{"compound": "Br-adsorbed freestanding monolayer MoS2", "system": "coverage of 0.72 × 10¹⁴ cm⁻²", "method": "r²SCAN+rVV10", "shortest bond from adsorbate Br to surface S [Å]": 2.59}